r2SCAN+SOC gives neutral La$_{i}$ in La$_{8}$Ge$_{5}$Sb in I$\bar{4}$ (28-atom supercell, elemental reference states) (remark: doubtful: it includes the strain energy of another functional's geometry) a ΔE$_{f}$ of 1.97 eV.
GGA-PBEsol gives Ni$_{Rh}$ in InRh$_{4}$NbMg$_{2}$ in P4/mmm (on 1 of 16 sublattice sites) a substitution energy of 0.98 eV.
GAM predicts that MnRbCs$_{2}$O$_{4}$(100) in Imm2 (film 15.7 angstroms in thickness) has a largest atomic spin magnetic moment of 1.812 Bohr magnetons.
r²SCAN gives the (110) surface of Rb2IrO2F4 in C2/m (15.5 Å film) a largest atomic spin magnetic moment of 0.362 Bohr magnetons.
r²SCAN gives Cu$_{Co}$ (3-fold site) in Co$_{21}$Mn$_{2}$B$_{6}$ in Fm$\bar{3}$m (on 1 of 21 sublattice sites) a substitution energy of 0.31 eV.
r²SCAN gives Re$_{In}$ in TiAl3-type InPd$_{3}$ (on 1 of 8 sublattice sites) a substitution energy of 2.99 eV.
MGGAC gives O$_{N}$ in sodium cyanide phase III (on 1 of 16 sublattice sites) a calculated max. energy gap near E$_{F}$ of 4.580 eV and a calculated E$_{LUMO}$ − E$_{HOMO}$ of 0.880 eV.
GGA-PBEsol predicts that AlCo$_{3}$Mn$_{2}$(010) in Cmmm (film 11.9 angstroms in thickness) has an average DOS within approximately ±0.2 eV of the Fermi level of 0.766 states/eV per atom, a degree of spin polarisation around E$_{F}$ of 24.19 % and a largest atomic spin magnetic moment of 3.007 Bohr magnetons.
r2SCAN+rVV10 gives WFeBa$_{2}$O$_{6}$ double perovskite in Fm$\bar{3}$m (remark: doubtful: the run may have ended in a false, metastable or unconverged electronic or spin state) an average DOS within approximately ±0.4 eV of the Fermi level of 0.243 states/eV per atom and a degree of spin polarisation around E$_{F}$ of -99.76 %.
LDA gives Sb$_{S}$ in Zn$_{3}$Rb$_{2}$S$_{4}$ in Ibam (on 1 of 16 sublattice sites) a calculated max. energy gap near E$_{F}$ of 1.258 eV and a calculated E$_{LUMO}$ − E$_{HOMO}$ of 0.383 eV.
r²SCAN gives FeTa$_{5}$ in P4/mmm a net magnetization of 0.09 μB/atom.
GGA-PBEsol gives the (110) surface of Ca3MgIn4 in P4/mmm (10.5 Å film) (remark: doubtful: the cells may differ in a second way, such as a distortion that only some of them made, so their differences needn't come from the stated change) an average DOS within approximately ±0.2 eV of the Fermi level of 0.500 states/eV per atom.
revTPSS predicts that IrAlO4 in P21/c (remark: doubtful: it includes the strain energy of another functional's geometry) has an E$_{f}$ of -1.65 eV per atom.
rVV10 gives Al$_{5}$NiCoTi in I4mm a calculated bandgap of 0.00 eV.
r2SCAN+D3(BJ)-ATM predicts that Ru$_{2}$Sc$_{3}$Mg(110) in P4/mmm (film 6.8 angstroms in thickness) has a surface energy of 1.90 J/m2.
SCAN predicts that Si$_{2}$PN in P2/m (remark: doubtful: it includes the strain energy of another functional's geometry) has a ΔE$_{mix}$ vs. Pnnm SiN and Pnnm SiP of 259.1 meV atom⁻¹.
HSE12s+SOC gives HgCu$_{2}$SiS$_{3}$Se in Cm a calculated bandgap of 1.65 eV.
r²SCAN predicts that Au$_{9}$Mg$_{2}$ in C2/m has a calculated bandgap of 0.00 eV.
r²SCAN gives N$_{O}$ (site 4 of 5) in Na$_{2}$H$_{4}$NiSe$_{2}$O$_{10}$ in P$\bar{1}$ (on 1 of 20 sublattice sites) a cell spin magnetic moment of 5 Bohr magnetons and a largest atomic spin magnetic moment of 1.715 Bohr magnetons.
PET-OMat-S (machine-learned potential) predicts that As$_{Se}$ (next to 2 Cd and 4 Mg) in Cd$_{4}$Mg$_{2}$S$_{3}$Se$_{3}$ in P2/m (on 1 of 6 sublattice sites) has a substitution energy of 2.06 eV.
r2SCAN+SOC gives RhLaCa$_{2}$(110) in Cmcm (film 3.7 angstroms in thickness) an average DOS within approximately ±0.2 eV of the Fermi level of 0.814 states/eV per atom.
MACE-MPA-0 (machine-learned potential) gives InNiNb$_{4}$C$_{2}$(11$\bar{2}$0) in P$\bar{6}$m2 (film 7.8 angstroms in thickness) a surface energy of 1.97 J/m2.
r2SCAN+SOC predicts that IrLaGe(11$\bar{2}$0) in P6$_{3}$/mmc (film 4.3 angstroms in thickness) (remark: doubtful) has an average DOS within approximately ±0.2 eV of the Fermi level of 0.502 states/eV per atom.
mBEEF predicts that Ni$_{2}$GeO$_{4}$ (nickel germanate) in Fd$\bar{3}$m has a calculated max. energy gap near E$_{F}$ of 2.088 eV and a calculated E$_{LUMO}$ − E$_{HOMO}$ of 2.088 eV.
BLYP gives ordered MgHfSb$_{0.5}$As$_{0.5}$ in Cmcm an average DOS within approximately ±0.4 eV of the Fermi level of 0.416 states/eV per atom.
PET-MAD-S 1.6 (machine-learned potential) predicts that La6Rh10Pt2Ga3As9 in C2 (middle pair) (remark: doubtful: the cells may differ in a second way, such as a distortion that only some of them made, so their differences needn't come from the stated change) has a pair interaction energy (negative = attractive) of -0.064 eV.
r²SCAN predicts that neutral V$_{Ni}$ (next to 10 Ni and 2 Sb) in Ni$_{8}$Sb in I4/mmm (calculated in a cell of 27 atoms) has an average DOS within approximately ±0.4 eV of the Fermi level of 1.057 states/eV per atom, a degree of spin polarisation around E$_{F}$ of -59.23 %, a cell spin magnetic moment of 11.39 Bohr magnetons and a largest atomic spin magnetic moment of 0.661 Bohr magnetons.
r2SCAN+D3(BJ) gives Hf3ZrC2N2 in R3m an average DOS within approximately ±0.4 eV of the Fermi level of 0.218 states/eV per atom.
rev-vdW-DF2 predicts that neutral Ag$_{In}$ in In$_{2}$Ag$_{3}$Au$_{8}$ in Cmmm (calculated in a cell of 26 atoms) has an average DOS within approximately ±0.4 eV of the Fermi level of 0.297 states/eV per atom.
r2SCAN+D3(BJ)-ATM predicts that the (010) surface of CaYO2Cl in C2/m (7.9 Å film) has a calculated bandgap of 4.15 eV.
GGA-PBEsol predicts that Zn$_{2}$AgMg$_{5}$ in Fmmm has an average DOS within approximately ±0.4 eV of the Fermi level of 0.324 states/eV per atom.
HSE gives the (110) surface of MgLa2Zn in P4/mmm (5.3 Å film) a workfunction of 2.88 eV.